{"compound": "non-crystalline InGaZnO4", "system": "Zn atom (bonded to 4 O; 3.67 Å from the defect) at interstitial H (charge -1; as H on metal; nearest metals Zn at 1.7 Å, Ga at 1.7 Å, Zn at 2.7 Å, Ga at 3.2 Å and Ga at 3.2 Å)", "method": "r²SCAN", "remark": "such values missed their lab check; a learned potential made the glass; usually not the lowest form at this charge", "⁶⁷Zn NQCC (C_Q) [MHz]": 34.9, "electric field gradient asymmetry parameter": 0.28}